Simulation summary

| compound | system | theory | length of the newly formed B-Ge bond in the product [angstrom] | length of the newly formed H-Ge bond in the product [angstrom] |
|---|---|---|---|---|
| Ge(110) surface with all other surface sites capped by H | reaction BH3(g) → BH2* + H* (dissociative adsorption) at two bonded surface atoms (bare Ge and bare Ge), 1.36 nm² supercell | r2SCAN+rVV10 | 1.99 | 1.54 |
| clean Si(001)-(2×1) surface with Ge as the topmost atomic layer | reaction BH3(g) → BH2* + H* (dissociative adsorption) at the two atoms of one dimer (bare Ge and bare Ge), 2.36 nm² supercell | r2SCAN+rVV10 | 1.97 | 1.55 |